Simulation summary

Task: estimate the r2SCAN+rVV10 result for a free-standing (101) film of 8 cation layers cut from polar orthorhombic (Pca21) Hf0.5Zr0.5O2 (polar axis c, Hf and Zr in alternate planes, at +1.5% biaxial strain, with 1 × (OH⁻ added on the positive face and H⁺ added on the negative face) per 38 Å² cell) (remark: not checked against measurements).
Answer: relative change in interlayer spacing from the bulk value for cation layers 7 and 8 (layer 1 at the positive face of the polarisation) -11.4 %